Computed values

intermetallic YCuAl5 [P4/mmm] / HSE06 / density of states within about 0.2 eV of the Fermi energy 0.278 states/eV per atom
SrPtF [R-3m], on the lattice of BaPtF / BLYP / density of states within about 0.2 eV of the Fermi energy 0.444 states/eV per atom
titanium gallium germanide Ti2GaGe3 [Amm2], under biaxial strain of +2.4% in the (001) plane, other dimensions fixed / r²SCAN+SOC / density of states within about 0.2 eV of the Fermi energy 0.333 states/eV per atom / total energy per atom referenced to zero strain 17.81 meV/atom / mean biaxial stress (tension positive) 7.022 GPa
intermetallic BaZnGa2Al [I-4m2], -2% [001] uniaxial strain / HSE06 / density of states within about 0.2 eV of the Fermi energy 0.285 states/eV per atom / total energy per atom referenced to zero strain 2.229 meV/atom / tension-positive uniaxial stress -1.548 GPa
intermetallic NiAu2Zn [I-4m2] / BEEF-vdW / density of states within about 0.2 eV of the Fermi energy 0.381 states/eV per atom / average Fermi velocity 7.219 10⁵ m/s / isotropically averaged Drude plasma energy 5.908 eV / Drude plasma frequency for light polarized in the basal plane 5.169 eV / ωp ∥ c 7.159 eV / direction-averaged ρλ 10.92 10⁻¹⁶ Ω m²
C1 Si5 [I-4m2], biaxially strained by +2.25% in the (001) plane / r²SCAN+D3(BJ) / density of states within about 0.2 eV of the Fermi energy 0.025 states/eV per atom
Al1 In2 P2 Sb1 [P-3m1] / MS0 / density of states within about 0.2 eV of the Fermi energy 0.353 states/eV per atom
intermetallic LaAgGa2Al [I-4m2] / PBEsol / density of states within about 0.2 eV of the Fermi energy 0.240 states/eV per atom / VRH shear modulus G 52.51 GPa / E_Hill 131.1 GPa / elastic stiffness c11 143.8 GPa / elastic stiffness c12 48.88 GPa / elastic stiffness c13 61.25 GPa
SbTe5 [P2/m], +3% biaxial strain in the (001) plane, other dimensions held / LDA / density of states within about 0.2 eV of the Fermi energy 0.506 states/eV per atom / total energy per atom referenced to zero strain 15.82 meV/atom / mean biaxial stress (tension positive) 2.473 GPa
intermetallic PdAuCuSn2 [P3m1] / BEEF-vdW / density of states within about 0.2 eV of the Fermi energy 0.359 states/eV per atom
nickel sulfide Ni3S2 [R32] / HISS / density of states within about 0.2 eV of the Fermi energy 0.297 states/eV per atom
vanadium cobalt germanide VCoGe [P6_3/mmc], biaxially strained by -0.8% in the (0001) plane / WC (remark: doubtful: the average over energy may be far from the value at the Fermi level itself, and can even change the other way) / density of states within about 0.2 eV of the Fermi energy 1.060 states/eV per atom